DFT results

r2SCAN run on Ru2O5 [C2/c], (11-1) surface finished: surface energy = 1.11 J/m2
r2SCAN run on CaAl2Sb2O7 (0001) [R32, No. 155] (remark: perhaps lowered by a distortion) finished: surface energy = 0.78 J/m2
r2SCAN run on perovskite CeVO3 (010) [Pnma, No. 62] finished: surface energy = 1.45 J/m2
r2SCAN run on BaMg2Sb2 (10-12) [P-3m1, No. 164] finished: surface energy = 0.57 J/m2
r2SCAN run on CsN2 [Immm], (211) surface finished: surface energy = 0.21 J/m2
r2SCAN run on VCo (111) [Pm-3m, No. 221] finished: surface energy = 3.11 J/m2
r2SCAN run on Li2HgSnSe4 (103) [I-42m, No. 121] finished: surface energy = 0.44 J/m2
r2SCAN run on TiNiGe [Pnma], (112) surface, no spin finished: surface energy = 2.04 J/m2
r2SCAN+rVV10 run on AgCu2SbTe4 (110) [I-4, No. 82] finished: surface energy = 0.41 J/m2
r2SCAN run on half-Heusler LiMgAs (211) finished: surface energy = 0.93 J/m2
r2SCAN+rVV10 run on tetragonal Na3PS4 [P-421c], (001) surface finished: surface energy = 0.44 J/m2
r2SCAN run on LaAgO2 (01-12) [R-3m, No. 166] finished: surface energy = 0.57 J/m2
r2SCAN run on GdGaO3 [Pnma], (001) surface finished: surface energy = 1.49 J/m2
r2SCAN run on Sc5Te4 [I4/m], (210) surface finished: surface energy = 0.45 J/m2
r2SCAN run on YCuSeS (10-13) [P3m1, No. 156] finished: surface energy = 0.50 J/m2
r2SCAN run on LiCaFeN2 (11-1) [P21/c, No. 14] finished: surface energy = 1.15 J/m2
r2SCAN+D4 run on pilsenite (Bi4Te3) [R-3m, No. 166], (0001) face finished: surface energy = 0.18 J/m2
r2SCAN run on δ-YH2 (331) [Fm-3m, No. 225] finished: surface energy = 1.12 J/m2
r2SCAN run on CaCoN (001) [P42/mmc, No. 131] finished: surface energy = 1.37 J/m2
r2SCAN run on SrPd2Sb2 [P4/nmm], (112) surface finished: surface energy = 0.67 J/m2
r2SCAN run on HfZr3Se6 [C2/m], (010) surface finished: surface energy = 0.53 J/m2
r2SCAN run on Ba3HfTa4O15 (001) [Pc, No. 7] finished: surface energy = 1.11 J/m2
r2SCAN run on TaGaAl2 [I4/mmm], (101) surface finished: surface energy = 1.87 J/m2
r2SCAN run on K2Ga3 (101) [I4/mmm, No. 139] finished: surface energy = 0.32 J/m2
r2SCAN run on Y3CuSnSe7 (11-22) [P63, No. 173] (remark: may be polar) finished: surface energy = 0.59 J/m2
r2SCAN run on Co3ZnB2 (001) [C2/m, No. 12] finished: surface energy = 1.78 J/m2
r2SCAN run on Ti3IrO (010) [Cmcm, No. 63] finished: surface energy = 2.00 J/m2
r2SCAN run on ScHf4NbSi4 (100) [Pm, No. 6] finished: surface energy = 2.14 J/m2
r2SCAN run on NaIn8 (100) [I4/mmm, No. 139] finished: surface energy = 0.37 J/m2
r2SCAN run on CaCu5-type ThNi5 (21-30) finished: surface energy = 2.21 J/m2
r2SCAN+rVV10 run on As2Cl (20-3) [C2/m, No. 12] finished: surface energy = 0.16 J/m2
r2SCAN run on Pt2Bi3 (0001) [P63/mmc, No. 194] finished: surface energy = 0.45 J/m2